{"formula": "TlTaS3", "sg": "Pnma, orthorhombic", "xc": "r²SCAN", "largest principal effective mass of holes [mₑ]": 1.33, "energy separation between the highest and second-highest valence bands at the VBM k-point [eV]": 0.23, "minimum interband spacing to the next-higher band over near-edge electron states [eV]": 0.00, "closest approach in energy of the top valence band to the next lower band around the VBM [eV]": 0.06, "energy of the lowest opposite-spin conduction state above the conduction band minimum [eV]": 0.00, "magnitude of the exchange splitting of the valence band edge [eV]": 0.00}
{"formula": "RbSrHfF7", "sg": "Cmcm, orthorhombic", "xc": "r²SCAN", "electronic dielectric constant": 2.05, "lowest optical phonon frequency at Γ [cm⁻¹]": -59, "frequency of the highest optical mode at the Γ point (LO–TO splitting included) [cm⁻¹]": 589}
{"formula": "Ba5Ca3Nb9O26F", "sg": "Cm", "case": "no spin", "xc": "r²SCAN", "atomic volume [Å³/atom]": 13.8}
{"formula": "ScNbN2", "sg": "P6_3/mmc, hexagonal", "xc": "HSE", "theoretical VBM–CBM gap [eV]": 0.42}